DFT results

AuCu₃O₂ (gold copper oxide) (R3̄m), (0001) slab, d_slab = 11.6 Å | DFT (PBEsol) | EA 4.98 eV
HfTiO4 (P21212), (010) surface, 10.1 Å film | vdW-DF-cx | EA 3.75 eV
PbF2 (P41212), (001) surface, 8.0 Å film | DFT (r2SCAN) | EA 1.77 eV
PbCl2-type ytterbium(II) hydride (110) surface, d_slab = 4.4 Å | DFT (PBEsol) (remark: 4f levels left out) | EA 1.46 eV
thortveitite-type YPS (110) surface, d_slab = 10.8 Å | DFT (PBE) | EA 2.10 eV
hexagonal Rb3Sb (P63/mmc), (0001) surface, 11.1 Å film | PW91 | EA 0.73 eV [measured: Rb3Sb (cubic): electron affinity 1.2 eV (p-type)]
As₂Ga₂InP (100) surface (I4̄m2), d_slab = 8.1 Å | HSE06@PBE | EA 3.74 eV
Tl2ClI (Amm2), sheet, 3 layers | DFT (LDA) (remark: doubtful) | EA 3.81 eV